Computed values

SevenNet-0 (machine-learned potential) predicts that Li$_2$SeO (space group P$\bar{6}$m2) (remark: doubtful: it relaxed to a cell whose proportions differ from the given one's by over 8%) has a ΔE$_f$ of -1.01 eV/atom.

r²SCAN predicts that MoHfC$_2$ (space group P$\bar{3}$m1) has a ΔE$_f$ of -0.23 eV/atom.

GW (G0W0 from PBE) predicts that Mg$_2$ZnO$_3$ (space group P$\bar{3}$m1) (+0.8% uniaxial strain along [0001]) has a calculated direct band gap of 5.248 eV.

LDA+U predicts that Mg$_3$ZnO$_4$ (space group Pm$\bar{3}$m) (+2.4% uniaxial strain along [111]) has a strain energy E$_s$ of 4.968 meV/atom and a uniaxial stress σ (positive in tension) of 7.835 GPa.

PBE0@PBE gives In5AlN6 (space group Cm) (remark: doubtful: the smearing may have much effect on the result) a calculated direct band gap of 1.691 eV.

PBE+D3(BJ) gives TaWMo2S8 (space group Pmm2) a d$_{max}$ from S to its first coordination shell of 2.448 angstrom.

PBEsol gives ZrSiC2 (space group P3m1) (remark: doubtful) an average electron effective mass of 0.65 mₑ.

HSE06@PBE gives Ta$_3$N$_5$ (tantalum(V) nitride) (space group Cmcm) (-3% biaxial strain in the (001) plane, other dimensions held) a calculated VBM–CBM gap of 2.27 eV.